Calculated properties

gaseous YBr3⁻, doublet, anion of: yttrium tribromide by ωB97X-D3(BJ) → Y Hirshfeld charge 0.17 e, Hirshfeld net atomic charge on each bromine -0.39 e, net Hirshfeld spin population at the Y site 0.92, Hirshfeld ρ_s per Br atom 0.03
CHCHCHCCCHO* + O* -> CCHCHCCCHO* + OH* on Rh (211) by harmonic transition-state theory on rev-vdW-DF2 (remark: this method missed its lab check on barriers) → log10 k_fwd (s⁻¹ per site, unit coverages) at 200 °C 0.8, log10 k_fwd (s⁻¹ per site, unit coverages) at 300 °C 2.9, log10 k_fwd (s⁻¹ per site, unit coverages) at 400 °C 4.3, log10 of the reverse rate constant in s⁻¹ at 300 °C, per site at unit coverages -1.7
B-doped wurtzite AlN with B on 4.17% of cation sites, (0001) film, -3% biaxial strain, one Al46B2N48 SQS by HSE06 on r²SCAN+rVV10 geometries (remark: this method missed its lab check) → calculated electronic band gap (counting any defect levels) 6.07 eV
TaSi2 (P6222, no. 180), Ge_Si center, element-rich limits at μ_i = μ_i(pure element) or where a vacancy formation energy reaches zero, other compounds neglected by optB86b-vdW on r²SCAN geometries (remark: not checked against measurements) → defect formation energy of dissolved Ge, Ta-rich chemical potentials, bulk Ge reference -0.25 eV, defect formation energy of dissolved Ge, Si-rich chemical potentials, bulk Ge reference 0.43 eV